Simulation summary

Compound & Symmetry & Case & Method & Net spin on all the Hf atoms [electrons] & Net spin on all the Mo atoms [electrons] & Net spin on all the O atoms [electrons] \\
\hline
monoclinic HfO$_2$ & P2$_1$/c, no. 14 & Mo in an interstitial position (Mo$_{\mathrm{i}}$), defect charge +3, electron spin 1/2, point symmetry ~C1 & PBEsol on HSE06 geometries & 0.09 & 0.62 & 0.29 \\